DFT results

r2SCAN+rVV10 run on 3R-MoS2 (R3m), Rh on Mo's site (remark: the spin is unsure) finished: number of unpaired electrons in the -2 charge state = 1, on-site magnetic moment of Rh in the -2 charge state, integrated over the PAW sphere = 0.16 μB
HSE06 on r2SCAN geometries run on Ga2O3 with an amorphous structure, O atom (bonded to 2 Ga; to 3 Ga without the defect; 3.84 Å from the defect) at interstitial H (charge -1; as a hydroxyl; nearest metals Ga at 2.4 Å, Ga at 2.4 Å, Ga at 2.9 Å, Ga at 3.3 Å and Ga at 3.4 Å) (remark: such values missed their lab check; a learned potential made the glass; metals trap two of the electrons; includes a lasting rearrangement of the glass) finished: ¹⁷O quadrupolar coupling constant C_Q = 5.35 MHz
r²SCAN run on IrSi (Pnma), (100) surface, MnP-type structure, axes b < a < c, 16.6 Å slab, with a stepped cut in a cell of 6.50 × 7.06 Å at 63°, on one of the slab's two faces, for the Ir atom 1.51 Å below the outermost atom finished: Bader charge = -1.58 e, shortest iridium-silicon distance = 2.35 Å
r2SCAN + T-matrix and Boltzmann transport run on rhombohedral ZnInGaO4 (No. 160), H incorporated on the O sublattice, ordered cell, site: O (nearest neighbors 1 Ga, 3 Zn), charge state: +1, defect conc.: 1e20 cm^-3, carrier scattering excluded (remark: this method missed its lab check on dopants that give free carriers; the defect's scattering is probably a little low; the real, disordered material conducts heat much less well) finished: κ_ph(300 K) along c = 15.2 W m-1 K-1
PBE0-D3(BJ)/SMD//B3LYP-D4 with no outer waters run on aqueous conversion of [Ba(C2O4)(OH)(H2O)6]⁻ (distorted dodecahedral, singlet, ligand bound by 1 carboxyl O) to [Ba(C2O4)(OH)(H2O)4]⁻ (capped trigonal prismatic, singlet, ligand bound by 2 carboxyl O), balanced by liquid water; ligand, in any protonation state: oxalate (remark: not checked against measurements) finished: standard free energy change ΔG° at 25 °C = -10.2 kJ mol⁻¹
HSE06 run on rhombohedral LaAlO3 (No. 167), Sr incorporated on the La sublattice, charge-state-specific ground-state geometry (remark: rough, as the host's stress is far from linear; the supercell may bias an open shell's anisotropy; not checked against measurements) finished: biaxial strain coefficient of the formation energy, (001) plane, tensile strain positive, charge state q = 0 = -18 meV/%, rate of change of the formation energy with uniaxial-stress tensile strain along [100], q = 0, lowest value over orientations = -26 meV/%, rate of change of the formation energy with uniaxial-stress tensile strain along [100], q = 0, highest value over orientations = 12 meV/%
r²SCAN run on amorphous Ga-Zn oxide (Ga:Zn = 1:1), O atom (bonded to 1 Ga and 2 Zn; 3.02 Å from the defect) at interstitial H (charge +1; as a hydroxyl; nearest metals Zn at 2.2 Å, Ga at 2.3 Å, Zn at 2.4 Å, Zn at 2.6 Å and Ga at 2.6 Å) (remark: such values missed their lab check; a learned potential made the glass) finished: ¹⁷O quadrupolar coupling constant C_Q = 5.01 MHz, EFG asymmetry parameter η = 0.20
LAK on r2SCAN geometries run on amorphous indium gallium zinc oxide with an atomic ratio of In:Ga:Zn = 1:1:2, O atom (bonded to 1 Ga and 3 Zn; 3.35 Å from the defect) at interstitial H (charge +1; as a hydroxyl; nearest metals Zn at 2.4 Å, Zn at 2.6 Å, Ga at 2.6 Å, In at 2.8 Å and Ga at 2.8 Å) (remark: such values missed their lab check; a learned potential made the glass) finished: ¹⁷O quadrupolar coupling constant C_Q = -2.75 MHz